First-principles data

Task: estimate the HSE06-D3(BJ)//r2SCAN+rVV10 result for the reaction O-H* + Mo(MeCp)(CO)2(NO) → O-Mo(CO)2(NO)* + MeCpH (Mo(MeCp)(CO)2(NO) = dicarbonyl(methylcyclopentadienyl)(nitrosyl)molybdenum) on amorphous TiO2 film surface with an areal OH density of 4.1/nm² (simulation cell cross-section 1.46 nm²) (remark: r2SCAN+rVV10 missed its lab check on barriers; one patch of a glass that a learned potential made).
Answer: activation energy Ea referenced to the adsorbed state 1.19 eV and TS energy relative to separated reactants -0.01 eV